Calculated properties

* an extra Ta atom in amorphous Ti37Al27C36, relaxed from the largest voids, mean over sites: r2SCAN (remark: a learned potential made the glass) local magnetic moment of Ta at the transition state of the lowest-barrier jump 0.0 μB, d_min(Ta–X), X = any atom, at the lowest-energy-barrier saddle point 2.31 Å
* diamond-cubic Ge, complex formed by a substitutional carbon dopant and a substitutional aluminum dopant, at the measured lattice, charge -1, atom: C with 1 Al at 2.06 Å and 3 Ge at 2.08 Å, part of the defect: HSE06 ΔSCF on r2SCAN geometries (remark: such values missed their lab check; one k-point can split like atoms by about 0.3 eV) C 1s XPS chemical shift vs. C on the Ge site (q = 0) -0.71 eV
* ZnSe (F-43m, #216), 90° Shockley partial dislocation, b = 1/6⟨112⟩, line direction ⟨110⟩, slip plane (111), lowest-energy core found, periodic dislocation dipole, core separation 19 Å: r2SCAN (remark: not checked against measurements) smallest bond angle in the zinc-core dislocation structure 90 deg, maximum bond angle at the Zn core 123 deg, minimum relative change in atomic Voronoi volume at the Zn core, relative to bulk -4.1 %, maximum change in atomic Voronoi volume relative to bulk at the Zn core 13.9 %
* amorphous Si3N4 with 4.3 NH2 and 4.3 NH per nm², etch step (*N)2(*NH)Si(NH2) + HF(g) + HF(g) → (*N)(*NH)SiF(NH2) + *NH + HF(g) (HF breaking the Si-N back bond (to *N), with a second HF as the proton's relay), at the Si that starts bonded to N at 1.71, N at 1.71, N at 1.81 and N at 1.85 Å, whose 1.81 Å bond breaks, 1.16 nm² cell: HSE06-D3(BJ)//r2SCAN+rVV10 (remark: not checked against measurements; a better way to the gas may need less; its edge-sharing tetrahedra may be unusually reactive; one patch of a glass that a learned potential made; one site of one small amorphous model; the surface is metastable, as it has a lower form) E_des of the gaseous product 0.54 eV
* amorphous HfO2 with 6.7 OH per 100 Å² of surface, reaction Hf(NMe2)4 → HfC8H24N4(H)* (in which the surface's O-H bond parts, with what it took from the surface in brackets; Hf(NMe2)4 = tetrakis(dimethylamido)hafnium) at a full inhibitor layer of methoxytrimethylsilane (bound by SiMe3(OMe) + H* → SiC3H9* + CH4O; 2.5 per nm²), less one molecule per cell,, A = 1.19 nm², P = 10 Pa: transition-state theory on optB88-vdW//r2SCAN+rVV10 (remark: not checked against measurements; from a constrained structure, not a true saddle; one patch of a glass that a learned potential made; with estimated vibrations) lg(k/s⁻¹) for the reaction starting from the adsorbed state, 250 °C 6.9
* initially bare monoclinic ZrO2 (-111) surface at a HF coverage of 5.3 nm⁻², reaction HF(g) → HF(surface, split or whole), 1.33 nm² surface cell: RPBE//r2SCAN+rVV10 (remark: not checked against measurements; a rebuilt layer, which a real surface needn't reach) average ΔE of reaction over the coverage range from zero to the present coverage -1.21 eV, average ΔE of reaction over the coverage range from 3.0 per nm² to the present coverage -1.12 eV
* Mo (Im-3m, #229), Sc replacing Mo at the peak of the γ-surface path for a 1/2[11-1] displacement on (112): RPBE on r2SCAN geometries (remark: not checked against measurements; the reference site may not be converged) E_seg at the site nearest the fault plane, negative for binding -0.255 eV
* aqueous conversion of [MoO2(C6H6O7)(OH)]⁻ (distorted octahedral, singlet, ligand bound by 1 alcohol O and 2 carboxyl O, protonated at carboxyl O ×2) to [MoO2(C6H6O7)(OH)]⁻ (trigonal bipyramidal, singlet, ligand bound by 1 alcohol O and 1 carboxyl O, protonated at carboxyl O ×2), ligand, in any protonation state: citrate: ωB97M-V/SMD//B3LYP-D4 with no outer waters (remark: not checked against measurements) standard ΔG at 25 °C 15.7 kJ/mol
* Ga adatom on a free-standing 1H-WSe2 monolayer containing a single top-layer Se vacancy, at its adsorption site for approach from above, sheet supercell of 80 atoms: HSE06+rVV10 on r2SCAN+rVV10 geometries highest occupied molecular orbital (HOMO) energy with respect to the vacuum on the atom's side of the sheet -5.47 eV, absolute LUMO level on the vacuum scale, atom side -4.25 eV
* vacuum-separated Hf0.5Zr0.5O2 (001) slab containing 6 cation planes and constructed from the tetragonal structure (space group P42/nmc), 1 O replaced (2 F for each) per 26 Å² surface cell per side, layer-by-layer Hf/Zr ordering, indices of the 3.6 × 3.6 × 5.2 Å bulk cell: PBEsol on r2SCAN+rVV10 geometries (remark: not checked against measurements) bulk energy of the parent phase with respect to monoclinic P21/c bulk 106.7 meV per cation
* pristine p(2×2)-reconstructed Si(100) with buckled dimers, F atom (in C4F6, which has no bond to the surface; bonded to C; F-C 1.35 Å; one of 4 alike) of reacted octafluorocyclobutane (split into C4F6 (with no bond to the surface) and 2 × F (on Si)), at a coverage of 0.85/nm²: r2SCAN ΔSCF on r2SCAN+rVV10 geometries (remark: its lab check passed, but had no case like this; other products may be lower) F 1s core-electron binding energy (CEBE) from the adsorbate-free substrate's vacuum level on a scale anchored to one measured line 693.12 eV
* the reaction AlH3(N(CH3)3)* → AlH2(N(CH3)3)* + H* on Al/Sc-terminated Al3Sc(111) precovered with 16.4 Al per nm², 1.16 nm² cell: r2SCAN+rVV10//rev-vdW-DF2 (remark: the same calculation in rev-vdW-DF2 missed its lab check on clean surfaces' barriers; the barrier may be too high, as the path starts above the reactants' lowest state; the surface itself rearranges) E_a,app (from the gas-phase reactant) -0.81 eV
* LaPd2Al3 (P6/mmm, #191), crystal structure from r2SCAN: HSE06 + Boltzmann transport with a constant mean free path (remark: not checked against measurements) transverse orbital magnetoresistance Δρ/ρ at Bλ = 100 T nm (averaged over three axes) 3.3 %, transverse orbital magnetoresistance Δρ/ρ at Bλ = 1000 T nm (averaged over three axes) 62 %, ordinary (orbital) longitudinal magnetoresistance averaged over three axes at a field–mean-free-path product of 100 T nm 1.2 %, ordinary (orbital) longitudinal magnetoresistance averaged over three axes at a field–mean-free-path product of 1000 T nm 17 %
* gas-phase ligand exchange Ir(acac)(CO)2 + SiH(CH3)3 → IrH(CO)2 + Si(CH3)3(OC(CH3)(CHC(CH3)(O))), acac: acetylacetonate: transition-state theory with Eckart tunneling on PW6B95-D3(BJ)//ωB97X-D3(BJ) (remark: not checked against measurements) log₁₀ of the rate coefficient in cm³ molecule⁻¹ s⁻¹ at 100 °C in the high-pressure limit -30.3, log₁₀ of the rate coefficient in cm³ molecule⁻¹ s⁻¹ at 200 °C in the high-pressure limit -27.1, log₁₀ of the rate coefficient in cm³ molecule⁻¹ s⁻¹ at 300 °C in the high-pressure limit -25.1, log₁₀ of the rate coefficient in cm³ molecule⁻¹ s⁻¹ at 400 °C in the high-pressure limit -23.6
* Zr4Al3 (P6/mmm), interstitial Zr: r2SCAN (remark: this method missed its lab check on diffusion in compounds; its lowest form is Zr on Al's site plus Al interstitial; a lower path may exist) migration barrier in the basal plane 0.38 eV, basal-plane diffusion activation energy Q, E_f + E_m, stoichiometric composition at 300 °C 5.35 eV, basal-plane migration barrier relative to the lowest metastable state on the path 0.16 eV, migration barrier along c 0.84 eV, activation energy for diffusion along c (formation + migration), stoichiometric crystal at 300 °C 5.81 eV, E_m (∥ c) from the lowest metastable minimum on the path 0.65 eV
* parallel bilayer of H-MoTe2 in AbA AbA stacking, compressed along the stacking direction at 4 GPa, stacking written bottom first, anions in caps: rev-vdW-DF2 (remark: not checked against measurements; sensitive to the choice of valence shells) GSFE (enthalpy) w.r.t. AbA BcB stacking 278.94 meV per unit cell, interlayer separation measured between the facing planes of atoms 3.731 Å
* two-HF pathway for Si–O cleavage in the SiF3-OSiH3 model of SiO2 in aqueous solution, extra explicit H2O: 3, etchant: 1 mol/L, preassociated, mechanism: associative, path: alternative to lowest found: r2SCAN-D4/SMD//B3LYP-D4 (remark: this method missed its lab check) overall free-energy barrier ΔG‡ (25 °C, largest climb from the reactants or any earlier minimum) 27.4 kJ/mol
* a single Co adatom on fcc Co(100): transition-state theory on r2SCAN+rVV10 with RPBE's prefactor (remark: this method missed its lab check on barriers; the prefactor is assumed, and may be tenfold off) atomic exchange rate per path, adatom with surface atom, at 25 °C 2.4e-17 s⁻¹, atomic exchange rate per path, adatom with surface atom, at 100 °C 1.7e-11 s⁻¹, atomic exchange rate per path, adatom with surface atom, at 250 °C 8.3e-05 s⁻¹, atomic exchange rate per path, adatom with surface atom, at 400 °C 0.42 s⁻¹
* non-crystalline InGaZnO4, O atom (bonded to 1 In and 2 Ga; 3.49 Å from the defect) at interstitial H (charge -1; as a hydroxyl; nearest metals In at 2.6 Å, Zn at 2.6 Å, Ga at 2.7 Å, In at 2.7 Å and In at 2.7 Å): r2SCAN (remark: such values missed their lab check; a learned potential made the glass; metals trap two of the electrons, and in HSE06 such forms are almost never as stable as charge +1) ¹⁷O quadrupole coupling constant (C_Q) -4.00 MHz, electric field gradient asymmetry parameter 0.63
* TiSi2 (Fddd, #70), unsupported (010) film with a thickness of 0.62 nm, made, cell axes a, b, c in order of increasing length, atomic layers: 9, termination: Si on both faces, unrelaxed outermost Si–Ti interlayer spacing: 0.72 Å: r2SCAN g(E_F), electronic density of states per atom at the Fermi level 0.530 states/(eV atom)
* oxygen interstitial (O_i) in a-In-Ga-Zn-O with In:Ga:Zn = 1:3:6, Fermi level at the CBM, chemical potential set by ½O2, site forming a peroxide-type O–O dimer in the 0 charge state, with Zn neighbors at 1.96 and 1.98 Å from one atom and 2.01 and 2.07 Å from the other: HSE06 (remark: a learned potential made the glass; not checked against measurements, and a related check on crystals missed; a single hole may be bound too weakly; one site in one model) formation energy in charge state -1 0.01 eV
* aqueous C6H7O7⁻, singlet, protonated at alcohol O and carboxyl O ×2; ligand, in any protonation state: citrate: B3LYP-D4/C-PCM with no outer waters harmonic wavenumber of the highest-frequency mode 3696 1/cm
* adsorbed CH3O on Si-terminated PtSi(011), with lattice axes ordered b < a < c, surface cell area 1.58 nm²: rev-vdW-DF2 work function at a coverage of 5.1 per nm² 4.03 eV, average net Bader charge on each adsorbate at 5.1 nm^-2 -0.79 e
* pristine Cu(111), surface Cu atom (bonded to 9 Cu, and to N and 2 Si of the adsorbate; level with the adsorbate-free surface's top heavy atom) beside intact adsorbed trisilylamine, at a coverage of 1.14/nm²: r2SCAN on r2SCAN+rVV10 geometries ground-state Bader charge of Cu 0.08 e, final-state partial charge on Cu from Bader analysis, including the charge of the core hole 0.58 e
* a-InZnO (In:Zn = 1:5), Zn atom (bonded to 4 O; 3.88 Å from the defect) at an O vacancy (charge 0; the missing O was bonded to 1 In and 3 Zn; nearest metals Zn at 1.6 Å, Zn at 1.7 Å, In at 2.2 Å, Zn at 2.6 Å and Zn at 3.1 Å): r2SCAN (remark: such values missed their lab check; a learned potential made the glass; the sign means little, as η is near 1) ⁶⁷Zn quadrupole coupling constant (C_Q) 15.3 MHz, electric field gradient asymmetry parameter 0.96
* gas-phase ion-pair formation e⁻ + SeH(NHMe) → Se(NHMe)⁺ + H⁻ + e⁻: B2GP-PLYP-D3(BJ)//ωB97X-D3(BJ) (remark: not checked against measurements) thermochemical onset at 0 K 10.16 eV
* the reaction cyclo[C(CHCH3)CHCHCHCH]* → cyclo[C(CHCH2)CHCHCHCH]* + H* on Rh(111): RPBE//rev-vdW-DF2 (remark: not checked against measurements) ΔE of reaction with adsorbates at infinite separation 0.04 eV
* near-interface H interstitial at coherently strained Al0.5Ga0.5N on GaN(0001), in GaN, 5.3 Å from the Ga-face GaN(0001)/Al0.5Ga0.5N interface (no. 1), bonded to 1 N for q = +1 and 3 Ga for q = -1: TASK (remark: one site in one model; a metastable level in HSE06; the same calculation in HSE06 missed its lab check) thermodynamic charge transition level ε(0/-1) referenced to the GaN valence band maximum 1.48 eV
* a shorted capacitor of polar (Pca21) Hf0.5Zr0.5O2 (111) between Mo-ended MoN(0001) electrodes, 6 cation planes thick, ordered alloy, NiAs-type MoN strained to fit the film, abrupt single-domain model, polarization counted from cubic fluorite, at the interface that the polarization points away from: r2SCAN+rVV10 (remark: not checked against measurements; the electrode is strained by up to 5.4%) areal density of O(film)–Mo(electrode) contacts 15.5 per nm², smallest interatomic separation between film-side O and electrode-side Mo 2.02 Å, mean separation of film O and electrode Mo atoms in contact across the interface 2.22 Å, areal density of Zr(film)–Mo(electrode) contacts 15.5 per nm², smallest interatomic separation between film-side Zr and electrode-side Mo 2.95 Å, mean separation of film Zr and electrode Mo atoms in contact across the interface 3.33 Å
* Ca2MgPt2 (Immm, #71): HSE06 (remark: not checked against measurements) areal ballistic conductance for transport normal to the (111) plane 0.534 ×10¹⁵ S/m², ballistic conductance per area, mean over all planes 0.506 ×10¹⁵ S/m²
* interstitial H near the interface of amorphous HfO2 on amorphous Al2O3, 4.6 Å into the amorphous Al2O3 from interface 2, bonded to 1 O at charge +1, bonded to 2 Al at charge -1: r2SCAN (remark: one site in one model; the same calculation in HSE06 missed its lab check) +1/-1 CTL referenced to the VBM of amorphous HfO2 2.95 eV
* (111)-oriented TiN with O on every N site of the next growth layer and H attached to one of every three such O atoms, C atom (in C5H9N2, which has no bond to the surface; bonded to H, C and N; one of 2 alike) of reacted 1,3-dimethylimidazol-2-ylidene (turned into C5H9N2 (with H from the slab, with no bond to the surface)), at a coverage of 1.08/nm²: RPBE ΔSCF on r2SCAN+rVV10 geometries (remark: not checked against measurements; an idealized termination; other products may be lower; the hole is probably overscreened in this small cell; a charge-transfer final state, so the main line may lie higher) core-level C 1s binding-energy shift (relative to C bonded to H, C and N in gaseous IMe, after adding the adsorbate-free surface's work function) -0.98 eV